First-principles data

MoSi$_2$ (space group #139), C11b phase, pure shear stress on the (001) plane in the [110] direction / RPBE (remark: the same calculation in r2SCAN missed its lab check) / ideal shear strength (first maximum of the true stress) 32.1 GPa
C (space group #227), shear plane (001), shear direction [100], remaining stresses zero / DFT (PBEsol) (remark: the same calculation in r2SCAN missed its lab check; in r2SCAN an instability sets in before the peak) / ideal shear strength (first maximum of the true stress) 136.7 GPa